Computed values

HSE06 hybrid DFT predicts that InGaSb (P63/mmc, no. 194) (remark: doubtful: the cell and its end members may not have kept one structure) has an E_mix (ref. In2Sb and Ga2Sb, both P63/mmc) of 21.42 meV per atom.